Simulation summary

| Crystal | Space group | Functional | Remark | Result |
|---|---|---|---|---|
| NaIn4Br5 | Amm2 | G0W0 with the Wannier-Mott model (from r2SCAN) | with the binding by the Wannier-Mott model | theoretical G0W0+BSE optical gap 2.57 eV |
| rhombohedral LiLa$_2$VO$_6$ | R$\bar{3}$ | G0W0 with the Bethe-Salpeter equation (from r2SCAN) | estimated for the indirect exciton, with the direct one at 2.66 eV | theoretical G0W0+BSE optical gap 2.47 eV |
| monoclinic K$_2$CaSnO$_4$ | P2/m | G0W0 with the Bethe-Salpeter equation (from r2SCAN) | - | theoretical G0W0+BSE optical gap 3.92 eV; lowest zero-momentum exciton energy E$_X$ (G0W0/BSE) 3.92 eV; theoretical exciton binding energy included in the optical gap 0.45 eV |
| orthorhombic LuB$_3$O$_6$ | Pca2$_1$ | G0W0 with the Bethe-Salpeter equation (from r2SCAN) | estimated for the indirect exciton, with the direct one at 7.74 eV | theoretical G0W0+BSE optical gap 7.57 eV |
| orthorhombic KH$_2$SCl | Pmma | G0W0 with the Bethe-Salpeter equation (from r2SCAN) | - | theoretical G0W0+BSE optical gap 5.72 eV; lowest zero-momentum exciton energy E$_X$ (G0W0/BSE) 5.76 eV; theoretical exciton binding energy included in the optical gap 1.81 eV |
| monoclinic Sr(BrO$_3$)$_2$ | Cc | G0W0 with the Bethe-Salpeter equation (from r2SCAN) | - | theoretical G0W0+BSE optical gap 5.42 eV; lowest zero-momentum exciton energy E$_X$ (G0W0/BSE) 5.42 eV; theoretical exciton binding energy included in the optical gap 2.15 eV |
| KHSO4 | P212121 | G0W0 with the Bethe-Salpeter equation (from r2SCAN) | - | theoretical G0W0+BSE optical gap 8.31 eV; lowest zero-momentum exciton energy E$_X$ (G0W0/BSE) 8.35 eV; theoretical exciton binding energy included in the optical gap 1.44 eV |
| KZn2PS | I4mm | G0W0 with the Bethe-Salpeter equation (from r2SCAN) | estimated for the indirect exciton, with the direct one at 3.00 eV | theoretical G0W0+BSE optical gap 2.93 eV |
| LiMg2AlF8 | P312 | G0W0 with the Bethe-Salpeter equation (from r2SCAN) | - | theoretical G0W0+BSE optical gap 11.87 eV; lowest zero-momentum exciton energy E$_X$ (G0W0/BSE) 11.87 eV; theoretical exciton binding energy included in the optical gap 1.37 eV |
| monoclinic KSiBO$_4$ | Cm | G0W0 with the Bethe-Salpeter equation (from r2SCAN) | - | theoretical G0W0+BSE optical gap 7.56 eV; lowest zero-momentum exciton energy E$_X$ (G0W0/BSE) 7.63 eV; theoretical exciton binding energy included in the optical gap 0.94 eV |
| AlSeCl | Pnma | G0W0 with the Bethe-Salpeter equation (from r2SCAN) | estimated for the indirect exciton, with the direct one at 5.33 eV | theoretical G0W0+BSE optical gap 5.21 eV |
| inverse perovskite LiBaH$_3$ | - | G0W0 with the Bethe-Salpeter equation (from r2SCAN) | estimated for the indirect exciton, with the direct one at 4.45 eV | theoretical G0W0+BSE optical gap 4.07 eV |